## a-Si3N4 (4.3 F nm⁻², 4.3 NH nm⁻²), etch step (*N)2SiF2 + ClF3(g) → (*N)SiF3 + *N(ClF2) (ClF3 breaking the Si-N back bond; once the site has reacted with 1 HF), 1.16 nm² slab cell, reaction at the Si with starting bonds of 1.58 and 1.58 Å to F and 1.72 and 1.74 Å to N, of which the 1.72 Å one is cleaved
RPBE//r2SCAN+rVV10 results
remark: not checked against measurements; one patch of a glass that a learned potential made; one site of one small amorphous model; the surface is metastable, as it has a lower form
adsorption energy before reaction (negative if bound): 0.06 eV
reaction energy (from the separated reactants to the product, at the best site found): -1.49 eV

## α-cristobalite SiO2(101) at a single-silanol coverage of 4.9 groups/nm², etch step (*NH)SiF(CH3)2 + HF(g) → *NH2 + SiF2(CH3)2(g) (HF breaking the last Si-N back bond), cell area 1.63 nm²
HSE06-D3(BJ)//r2SCAN+rVV10 with a CCSD(T) cluster correction results
remark: not checked against measurements
adsorption energy before reaction (negative if bound): -0.28 eV
reaction energy (from the separated reactants to the separated products): -0.50 eV
reaction energy (from the separated reactants to the adsorbed products, before desorption): -0.96 eV
desorption energy of the gaseous product: 0.46 eV

## germanium (100) surface in the 2×1 reconstruction with one hydrogen atom at each end of every dimer, etch step (*Ge)2(*GeH)GeCl + HCl(g) → (*Ge)(*GeH)GeCl2 + *GeH (HCl breaking the Ge-Ge back bond), cell area 1.28 nm²
RPBE//r2SCAN+rVV10 results
remark: not checked against measurements
adsorption energy before reaction (negative if bound): 0.12 eV
reaction energy (from the separated reactants to the product): 0.62 eV

## H-saturated Si(100)-2×1 (two H per dimer, one on each Si), reaction Si-H* + Si3H8 → Si-SiH2(SiH3)* + SiH4 (ligand exchange on a hydrogen-ended surface), cell area 1.18 nm²
r2SCAN+rVV10 results
remark: not checked against measurements
adsorption energy before reaction (negative if bound): -0.45 eV
reaction energy (from the separated reactants to the separated products): -0.38 eV
reaction energy (from the separated reactants to the adsorbed products, before desorption): -0.54 eV
desorption energy of the gaseous product: 0.17 eV

## fluorine-terminated m-HfO2(-111) with a F surface density of 18.3 nm⁻², etch step HCl(g) → Cl (on 1 Hf) + H (on 1 O), with the surface's Hf-F and Hf-F formed, and O-Hf and Hf-F parted (HCl splitting its H-Cl bond, starting over Hf and O), 1.31 nm² supercell
r2SCAN+rVV10 results
remark: not checked against measurements; the surface is metastable, as it has a lower form
adsorption energy before reaction (negative if bound): -0.40 eV
reaction energy (from the separated reactants to the product): 0.55 eV